{"formula": "aluminium nitride", "case": "Zr incorporated on the Al sublattice complexed with S incorporated on the N sublattice, charge -1, spin 1/2, about C1 symmetry, nucleus: Al with 3 N at 1.85 to 1.87 Å and 1 S at 2.18 Å, 3.77 Å from the atom with the most spin", "xc": "HSE06", "remark": "the ground state is unsure; the isotropic part lacks core polarization", "principal ²⁷Al hyperfine value (smallest in size) [MHz]": 18.5, "principal ²⁷Al hyperfine value (middle in size) [MHz]": 19.0, "principal ²⁷Al hyperfine value (largest in size) [MHz]": 24.7}
{"formula": "sapphire (aluminium oxide)", "case": "Tc incorporated on the Al sublattice, charge +1, spin 3/2, about C3 symmetry, nucleus: Al with 6 O at 1.85 to 1.97 Å, 3.3 Å from the atom with the most spin, mean of 3 alike", "xc": "HSE06", "remark": "the isotropic part lacks core polarization", "principal ²⁷Al hyperfine value (smallest in size) [MHz]": 3.50, "principal ²⁷Al hyperfine value (middle in size) [MHz]": 3.65, "principal ²⁷Al hyperfine value (largest in size) [MHz]": 5.91}